Computed values

## Pd2In3 (P-3m1)
r2SCAN+rVV10, from the Fermi surface results
direction-averaged plasma frequency: 5.82 eV

## CaIn2As2 (P6_3/mmc)
r2SCAN+rVV10 results
density ρ: 5.27 g/cc
energy relative to competing phases: -52 meV/atom
cohesive energy: 3.50 eV per atom